ordered Mg0.4Cd0.2Zn0.4Se [I-4m2], (100) facet, 6.2 Å film; GGA-PBEsol; theoretical band gap E_g: 1.78 eV
Al2GaCa [Pnma], (001) facet, 5.6 Å film; r²SCAN (remark: doubtful); DOS near E_F (about ±0.2 eV): 0.428 states/eV per atom
AuCaSrP [Cm]; PET-OMat-S (machine-learned potential); bulk modulus K: 29 GPa
Sn2SrCs2Se4 [C2/m]; r2SCAN+D3(BJ)-ATM; volume per atom: 34.7 Å^3/atom
Ga2AgRhLa [P4/nmm], (100) facet, 4.3 Å film; r2SCAN+D3(BJ)-ATM+SOC (remark: doubtful: it includes the strain energy of another functional's geometry); E_surf: 1.26 J/m2
Cu4I3Cl [P-43m]; r²SCAN; a: 5.864 Å
BiCdBaF, (100) thin film, about 9 Å thick (on the ordered crystal's own axes); HSE; theoretical E_g^dir: 0.976 eV
ZnCd2O3 [Imm2], sulfur incorporated on the oxygen sublattice (next to 3 Cd and 1 Zn), 16.7% S; HSE; theoretical largest energy gap near the Fermi level: 1.244 eV; theoretical highest occupied to lowest unoccupied eigenvalue gap: 1.244 eV